## NbTaRuCo5 (space group Pmm2, no. 25), at 5 GPa
GGA-PBEsol results
mean atomic volume: 11.8 Å^3/atom

## tantalum(V) oxide (Ta2O5) (space group Cmmm, no. 65)
GGA-PBE results
ΔE relative to Pmm2: -43.10 meV atom⁻¹

## NbW2MoSi8 (space group P2/m)
GGA-PBE results
D(E) averaged from about 0.4 eV below to about 0.4 eV above E_F: 0.239 states/eV per atom

## Li2TaNbO6 (space group R3, no. 146), (0001) in-plane biaxial strain of +2%, no out-of-plane cell relaxation
GGA-PBEsol results
CBM effective mass: 1.21 mₑ

## Mn2CoP (space group I-4, no. 82)
GGA-PBE results
mean atomic volume: 11.7 Å^3/atom

## WSSe, sheet, -1.2% biaxial strain in its plane
GGA-PBE results
lowest Γ-point phonon frequency excluding acoustic modes (imaginary reported as negative): 199.4 cm⁻¹

## Na2V9O19 (space group C2/m)
PBE+U results
formation energy per atom: -2.41 eV/atom

## CoMnNi (space group P3m1, no. 156)
GGA-PBEsol results
remark: doubtful
calculated band-gap energy: 0.00 eV

## α-cristobalite SiO2 (space group P41212), -1.2% uniaxial strain along [100]
PBE0@PBE results
calculated band-gap energy: 8.21 eV
observed: unstrained SiO2 (amorphous): band gap = 8.9 eV (approximate)

## CoPd (space group Cmmm), -2% uniaxial strain along [001]
MACE-MPA-0 (machine-learned potential) results
total energy per atom referenced to zero strain: 1.795 meV atom⁻¹
uniaxial normal stress (compression negative): -2.147 GPa

## In3GaSe2S2 (space group P3m1), at 1.5 GPa
HSE06@PBE results
calculated minimum direct band gap: 1.282 eV

## Pd4Ni2Si3 (space group Amm2)
GGA-PBE results
calculated band-gap energy: 0.00 eV